Calculated properties

compound	system	method	remark	binding energy Eb of the molybdenum 3d5/2 level with respect to the Fermi energy after calibration to one experimental line [eV]	XPS chemical shift of Mo 3d5/2 from the substrate component [eV]	initial-state term of ΔEB(Mo 3d5/2) relative to the substrate line [eV]	Mo 3d5/2 final-state shift vs. the substrate line [eV]
clean Mo(110)	surface Mo atom (bonded to 10 Mo, and to Si of the adsorbate; level with the adsorbate-free surface's top heavy atom; one of 2 alike) beside reacted Si(nPr)Cl3 (split into C3H7Si (on Mo) and 3 × Cl (on Mo)), coverage 0.89 per nm²	r2SCAN ΔSCF on r2SCAN+rVV10 geometries	its lab check passed, but had no case like this; other products may be lower	227.58	-0.31	-0.28	-0.03